Calculated properties

Q: What does r2SCAN meta-GGA give for the Ca2Ni2Ge(100) surface (space group C2/c) (8.9 Å thick layer)?
A: The surface energy is 0.97 J/m2.

Q: What does r²SCAN+rVV10 give for the ScTaCo2Bi2(010) surface (space group Pmn21) (8.6 Å thick layer)?
A: The surface energy is 2.03 J/m2.

Q: What does rev-vdW-DF2 give for the Sr2CaBN3(110) surface (space group P4/mmm) (7.8 Å thick layer) (remark: doubtful: it includes the strain energy of another functional's geometry)?
A: The surface energy is 0.65 J/m2.

Q: What does SevenNet-0 (machine-learned potential) give for the BaMgO2(001) surface (space group Pnma) (6.0 Å thick layer)?
A: The surface energy is 0.72 J/m2.